We ran DFT (r2SCAN) on AgTiNS (Pmn2<sub>1</sub>) and found that its net magnetic moment is 0.00 μB/atom.
When Ba<sub>5</sub>C<sub>2</sub>F<sub>2</sub> (C2/m) is calculated with DFT (r2SCAN) (remark: the magnetic order is undecided), the net magnetic moment is 0.07 μB/atom.